DFT results

compound & space group & theory & formation enthalpy [eV/atom] \\
\hline
Fe$_{2}$CoNi & Imm2, No. 44 & GGA-PBE & 0.05 \\